Compound, Symmetry, Case, Theory, Remark, Result
awaruite (FeNi3), -, "(111) surface plane, 4.0-Å-thick slab", PBEsol, -, spin polarization around the Fermi energy -76.23 %; maximum local spin moment 2.823 μB
GaAlNAs, R3m, -, PBE, -, volume 16.6 Å^3/atom
YNbO4, P21, "(001) surface, 15.8 Å film", PBEsol, -, surface energy γ 1.81 J/m^2
Mn2RuGe, Ama2, -, PET-OMat-S (machine-learned potential), -, formation enthalpy -0.14 eV atom⁻¹
copper (110), Fm-3m, 5.0-Å-thick slab, PBE, doubtful, density of states within about 0.2 eV of the Fermi energy 0.375 states/eV per atom
V2RuCoSi2, Pmn21, -, PBE, -, lattice parameter a 3.681 angstrom; b-axis lattice constant 6.025 angstrom; cell length c 6.994 angstrom; ρ 6.810 g/cc; average nearest-neighbor distance 2.380 angstrom; smallest interatomic separation 2.292 angstrom
PtNiAl3, P3m1, "(11-20) surface, 8.3 Å film", PBEsol, -, density of states within about 0.2 eV of the Fermi energy 0.346 states/eV per atom
gallium nitride, -, "(10-10) slab, ca. 8 Å thick, outermost gallium exchanged for indium", HSE06@PBE, -, "calculated direct gap Eg,dir 1.281 eV"